Simulation summary

Ni3CoMo (Cm, No. 8)
functional: r2SCAN
closest Co–Ni contact distance: 2.46 Å
d_NN(Ni–Ni): 2.50 Å
closest Mo–Ni contact distance: 2.51 Å

TiCdTl2O4 (Pmn2_1, No. 31)
functional: r²SCAN+rVV10
closest Ti–O contact distance: 1.81 Å
closest Cd–O contact distance: 2.16 Å
closest Tl–O contact distance: 2.45 Å

Pa2CaSr3N6 (C2/m, No. 12)
functional: r2SCAN
closest Pa–N contact distance: 2.16 Å
closest Ca–N contact distance: 2.54 Å
closest Sr–N contact distance: 2.61 Å

V12Fe6O35 (P1, No. 1)
functional: r²SCAN+U
closest V–O contact distance: 1.64 Å
closest Fe–O contact distance: 1.92 Å

FeSi4As4 (P1)
functional: r2SCAN
closest Fe–Si contact distance: 2.24 Å
closest Si–As contact distance: 2.32 Å

Mn8PoO16 (P-1, No. 2)
functional: r²SCAN+U
closest Mn–O contact distance: 1.88 Å
closest Po–O contact distance: 2.35 Å

CoHf4S8 (C2/m)
functional: r2SCAN
closest Co–S contact distance: 2.48 Å
closest Hf–S contact distance: 2.52 Å

Sr2CaCu2 (P4/mbm)
functional: r2SCAN
d_NN(Cu–Cu): 2.47 Å
closest Sr–Cu contact distance: 3.26 Å
closest Ca–Cu contact distance: 3.31 Å

SnGe2TeSe2 (Cmc2_1, No. 36)
functional: r²SCAN+rVV10
closest Ge–Se contact distance: 2.55 Å
closest Sn–Se contact distance: 2.98 Å
closest Ge–Te contact distance: 2.99 Å

Ga3Zn4Ag (C2/m, No. 12)
functional: r2SCAN
d_NN(Zn–Zn): 2.53 Å
closest Zn–Ga contact distance: 2.54 Å
closest Ag–Zn contact distance: 2.63 Å
d_NN(Ga–Ga): 2.64 Å

ScZr5Au6 (Cm)
functional: r2SCAN
closest Sc–Au contact distance: 2.79 Å
closest Zr–Au contact distance: 2.83 Å

MnCd5Br12 (C2/m, No. 12)
functional: r²SCAN+U+rVV10
closest Mn–Br contact distance: 2.71 Å
closest Cd–Br contact distance: 2.78 Å